Q: What does RPBE ΔSCF on r2SCAN+rVV10 geometries give for a surface Ru atom (bonded to 9 Ru, and to Cl of the adsorbate; level with the adsorbate-free surface's top heavy atom; one of 11 alike) beside reacted SnCl4 (split into Sn (on Ru) and 4 × Cl (on Ru)) on clean Ru(0001) (at a coverage of 0.99/nm²) (remark: its lab check passed, but had no case like this; other products may be lower)?
A: The Ru 3d5/2 BE (vs. E_F, one-point calibration to experiment) is 279.76 eV and the Ru 3d5/2 binding energy shift relative to the substrate peak is -0.24 eV.

Q: What does PBEsol ΔSCF on r2SCAN+rVV10 geometries give for a surface Ru atom (bonded to 6 Al and 4 Ru, and to 3 C of the adsorbate; 0.3 Å above the adsorbate-free surface's top heavy atom) beside reacted thiophene (rearranged) on bare RuAl(110) surface (at a coverage of 1.00/nm²) (remark: its lab check passed, but had no case like this; its calibration, in a metal, may not carry over; other products may be lower)?
A: The Ru 3d5/2 BE (vs. E_F, one-point calibration to experiment) is 279.21 eV.